Calculated properties

Compound & Space group & System & Method & Remark & Result \\
\hline
Sn$_{3}$PbS$_{3}$Se & #8 & - & r2SCAN & doubtful: the gap is so narrow that the bands may be inverted & hole mass (harmonic mean over directions) 0.154 m_e \\
MgZnC$_{2}$N$_{4}$ & #166 & 1 + 1 superlattice & mBJ & - & hole mass (harmonic mean over directions) 1.425 m_e \\
SrMg$_{5}$Bi$_{4}$ & #164 & - & r2SCAN & - & hole mass (harmonic mean over directions) 0.114 m_e; shear modulus (Hill average) 18.08 GPa; Young's modulus (Hill average) 46.98 GPa; elastic constant C11 68.71 GPa; elastic constant C12 31.96 GPa \\
ZrAuGa & F-43m & - & PBEsol & doubtful & hole mass (harmonic mean over directions) 0.273 m_e \\
Ba3Br2Cl4 & Amm2 & - & LDA & doubtful & hole mass (harmonic mean over directions) 1.130 m_e \\
Na$_{2}$YBiTe$_{4}$ & #10 & - & mTASK & - & hole mass (harmonic mean over directions) 0.447 m_e \\
CdSnO$_{3}$ & #11 & - & r²SCAN-L & doubtful & hole mass (harmonic mean over directions) 0.861 m_e \\
K2AgIrH6 & P-3m1 & - & LDA+SOC & - & hole mass (harmonic mean over directions) 1.511 m_e; shear modulus (Hill average) 12.76 GPa; Young's modulus (Hill average) 33.12 GPa; elastic constant C11 40.25 GPa; elastic constant C12 14.09 GPa \\
Pb3MgSnTe5 & R3m & - & rev-vdW-DF2 & - & hole mass (harmonic mean over directions) 0.118 m_e \\
BaSrZnSeO$_{6}$ & #216 & - & sX-LDA & - & hole mass (harmonic mean over directions) 1.301 m_e \\
InAl$_{3}$As$_{2}$Sb$_{2}$ & #6 & - & LDA & - & hole mass (harmonic mean over directions) 0.176 m_e \\
Mg2LaBiO6 & R-3 & - & r²SCAN+rVV10 & - & hole mass (harmonic mean over directions) 1.866 m_e \\
BiSO & #139 & - & r2SCAN & - & hole mass (harmonic mean over directions) 0.323 m_e \\
InGaBP3 & Imm2 & - & r2SCAN & - & hole mass (harmonic mean over directions) 0.233 m_e \\
MgPb3SeSTe2 & Pm & - & HLE17 & - & hole mass (harmonic mean over directions) 0.745 m_e \\
YAgSSe & #4 & - & rMS-RPBEl & - & hole mass (harmonic mean over directions) 0.553 m_e \\